Q: What does r2SCAN give for HfTi2Ni2Pd2As4 (Pm)?
A: The mean net atomic charge of Hf from Bader analysis is 1.66 e, the mean net atomic charge of Ti from Bader analysis is 1.46 e, the mean net atomic charge of Ni from Bader analysis is -0.16 e, the mean net atomic charge of Pd from Bader analysis is -0.42 e and the mean net atomic charge of As from Bader analysis is -0.86 e.

Task: estimate the r2SCAN result for Sc3Ir2Ga9 (Immm).
Answer: mean net atomic charge of Sc from Bader analysis 1.53 e, mean net atomic charge of Ir from Bader analysis -1.38 e and mean net atomic charge of Ga from Bader analysis -0.20 e

Task: estimate the r2SCAN result for YPd<sub>2</sub> (P6/mmm, no. 191).
Answer: mean net atomic charge of Y from Bader analysis 1.80 e and mean net atomic charge of Pd from Bader analysis -0.90 e

Task: estimate the r2SCAN result for La2Rh2Zn3 (C2/m).
Answer: mean net atomic charge of La from Bader analysis 1.36 e, mean net atomic charge of Rh from Bader analysis -1.11 e and mean net atomic charge of Zn from Bader analysis -0.17 e

Q: What does r2SCAN give for SrAg<sub>3</sub>S<sub>3</sub> (R-3, no. 148)?
A: The mean net atomic charge of Ag from Bader analysis is 0.41 e, the mean net atomic charge of Sr from Bader analysis is 1.52 e and the mean net atomic charge of S from Bader analysis is -0.92 e.

Task: estimate the r2SCAN result for Mn<sub>11</sub>Si<sub>5</sub> (Pm-3m, no. 221).
Answer: mean net atomic charge of Mn from Bader analysis 0.09 e and mean net atomic charge of Si from Bader analysis -0.19 e

Task: estimate the r2SCAN result for Sc<sub>4</sub>Ir<sub>2</sub>Ga (R-3m, no. 166).
Answer: mean net atomic charge of Sc from Bader analysis 1.53 e, mean net atomic charge of Ir from Bader analysis -2.63 e and mean net atomic charge of Ga from Bader analysis -0.86 e

Task: estimate the r2SCAN result for La<sub>2</sub>Pd<sub>3</sub>PtSb<sub>4</sub> (P-4m2, no. 115).
Answer: mean net atomic charge of La from Bader analysis 1.62 e, mean net atomic charge of Pd from Bader analysis -0.72 e, mean net atomic charge of Pt from Bader analysis -1.06 e and mean net atomic charge of Sb from Bader analysis -0.01 e

Q: What does r2SCAN give for Mg3CuAg2In3 (P-62m)?
A: The mean net atomic charge of Mg from Bader analysis is 1.55 e, the mean net atomic charge of Cu from Bader analysis is -0.74 e, the mean net atomic charge of Ag from Bader analysis is -1.32 e and the mean net atomic charge of In from Bader analysis is -0.42 e.

Task: estimate the r2SCAN+rVV10 result for C<sub>8</sub>H<sub>6</sub>IN<sub>3</sub> (Pna2<sub>1</sub>, no. 33).
Answer: mean net atomic charge of C from Bader analysis 0.13 e, mean net atomic charge of H from Bader analysis 0.08 e, mean net atomic charge of N from Bader analysis -0.59 e and mean net atomic charge of I from Bader analysis 0.25 e

Task: estimate the r2SCAN+rVV10 result for KCeThTe<sub>6</sub> (Amm2, no. 38).
Answer: mean net atomic charge of K from Bader analysis 0.81 e, mean net atomic charge of Ce from Bader analysis 1.67 e, mean net atomic charge of Th from Bader analysis 2.00 e and mean net atomic charge of Te from Bader analysis -0.75 e

Q: What does r2SCAN give for RbLaTiO<sub>4</sub> (P4/nmm, no. 129)?
A: The mean net atomic charge of Rb from Bader analysis is 0.84 e, the mean net atomic charge of La from Bader analysis is 2.12 e, the mean net atomic charge of Ti from Bader analysis is 2.27 e and the mean net atomic charge of O from Bader analysis is -1.31 e.

Q: What does r2SCAN+rVV10 give for BaSn<sub>6</sub>Te<sub>8</sub> (P-3, no. 147)?
A: The mean net atomic charge of Ba from Bader analysis is 1.42 e, the mean net atomic charge of Sn from Bader analysis is 0.71 e and the mean net atomic charge of Te from Bader analysis is -0.71 e.

Q: What does r2SCAN give for Rh<sub>2</sub>Al<sub>5</sub> (P6<sub>3</sub>/mmc, no. 194)?
A: The mean net atomic charge of Rh from Bader analysis is -4.24 e and the mean net atomic charge of Al from Bader analysis is 1.70 e.

Q: What does r2SCAN+rVV10 give for C<sub>9</sub>H<sub>15</sub>NO<sub>7</sub>S (P1, no. 1)?
A: The mean net atomic charge of C from Bader analysis is 0.47 e, the mean net atomic charge of H from Bader analysis is 0.12 e, the mean net atomic charge of O from Bader analysis is -1.20 e, the mean net atomic charge of N from Bader analysis is -1.47 e and the mean net atomic charge of S from Bader analysis is 3.86 e.

Task: estimate the r2SCAN result for Mg12RuIn6 (R-3).
Answer: mean net atomic charge of Mg from Bader analysis 1.30 e, mean net atomic charge of Ru from Bader analysis -2.91 e and mean net atomic charge of In from Bader analysis -2.11 e

Task: estimate the r2SCAN result for AuSbSe (Pm, no. 6).
Answer: mean net atomic charge of Au from Bader analysis -0.29 e, mean net atomic charge of Sb from Bader analysis 0.74 e and mean net atomic charge of Se from Bader analysis -0.44 e

Task: estimate the r2SCAN+rVV10 result for PdBrCl (P2<sub>1</sub>/c, no. 14).
Answer: mean net atomic charge of Pd from Bader analysis 0.59 e, mean net atomic charge of Br from Bader analysis -0.20 e and mean net atomic charge of Cl from Bader analysis -0.38 e

Q: What does r2SCAN give for bcc Sn (Im-3m, no. 229)?
A: The mean net atomic charge of Sn from Bader analysis is 0.00 e.

Task: estimate the r2SCAN result for Y<sub>6</sub>PdZn (I4/mmm, no. 139).
Answer: mean net atomic charge of Y from Bader analysis 0.64 e, mean net atomic charge of Pd from Bader analysis -2.19 e and mean net atomic charge of Zn from Bader analysis -1.68 e

Task: estimate the r2SCAN result for BaMgAu4Ga2 (R-3m).
Answer: mean net atomic charge of Ba from Bader analysis 1.33 e, mean net atomic charge of Mg from Bader analysis 1.63 e, mean net atomic charge of Au from Bader analysis -0.97 e and mean net atomic charge of Ga from Bader analysis 0.46 e

Task: estimate the r2SCAN result for BaMgAgAl2 (Imm2).
Answer: mean net atomic charge of Ba from Bader analysis 1.19 e, mean net atomic charge of Mg from Bader analysis 1.38 e, mean net atomic charge of Ag from Bader analysis -1.52 e and mean net atomic charge of Al from Bader analysis -0.53 e

Q: What does r2SCAN give for SrYGa<sub>4</sub> (I-4m2, no. 119)?
A: The mean net atomic charge of Sr from Bader analysis is 1.34 e, the mean net atomic charge of Y from Bader analysis is 1.66 e and the mean net atomic charge of Ga from Bader analysis is -0.75 e.

Task: estimate the r2SCAN result for Au4InBi (F-43m).
Answer: mean net atomic charge of Au from Bader analysis -0.29 e, mean net atomic charge of In from Bader analysis 0.63 e and mean net atomic charge of Bi from Bader analysis 0.53 e

Q: What does r2SCAN give for Y<sub>2</sub>Ga<sub>3</sub>Al<sub>3</sub> (R-3m, no. 166)?
A: The mean net atomic charge of Y from Bader analysis is 1.44 e, the mean net atomic charge of Ga from Bader analysis is -0.65 e and the mean net atomic charge of Al from Bader analysis is -0.31 e.

Task: estimate the r2SCAN+rVV10 result for CsTlCu<sub>2</sub>Se<sub>2</sub> (Cmcm, no. 63).
Answer: mean net atomic charge of Cs from Bader analysis 0.77 e, mean net atomic charge of Tl from Bader analysis 0.45 e, mean net atomic charge of Cu from Bader analysis 0.19 e and mean net atomic charge of Se from Bader analysis -0.81 e

Task: estimate the r2SCAN result for Ta<sub>2</sub>MnRh<sub>9</sub> (P4/mmm, no. 123).
Answer: mean net atomic charge of Ta from Bader analysis 1.61 e, mean net atomic charge of Mn from Bader analysis 0.89 e and mean net atomic charge of Rh from Bader analysis -0.46 e

Task: estimate the r2SCAN result for tetragonal La2CoRuGe2 (P-4m2).
Answer: mean net atomic charge of La from Bader analysis 1.24 e, mean net atomic charge of Co from Bader analysis -0.30 e, mean net atomic charge of Ru from Bader analysis -0.73 e and mean net atomic charge of Ge from Bader analysis -0.73 e

Task: estimate the r2SCAN result for Fe<sub>2</sub>PdPt<sub>3</sub> (Fddd, no. 70).
Answer: mean net atomic charge of Fe from Bader analysis 0.87 e, mean net atomic charge of Pd from Bader analysis -0.11 e and mean net atomic charge of Pt from Bader analysis -0.55 e

Task: estimate the r2SCAN result for Sc<sub>4</sub>OsHg<sub>3</sub> (P4/mmm, no. 123).
Answer: mean net atomic charge of Sc from Bader analysis 1.55 e, mean net atomic charge of Os from Bader analysis -1.97 e and mean net atomic charge of Hg from Bader analysis -1.41 e

Q: What does r2SCAN give for Sc3MgCo8 (R3m)?
A: The mean net atomic charge of Sc from Bader analysis is 1.48 e, the mean net atomic charge of Mg from Bader analysis is 1.55 e and the mean net atomic charge of Co from Bader analysis is -0.75 e.

Task: estimate the r2SCAN result for Fr<sub>2</sub>K(CO<sub>3</sub>)<sub>2</sub> (C2/m, no. 12).
Answer: mean net atomic charge of Fr from Bader analysis 0.91 e, mean net atomic charge of K from Bader analysis 0.89 e, mean net atomic charge of C from Bader analysis 2.37 e and mean net atomic charge of O from Bader analysis -1.24 e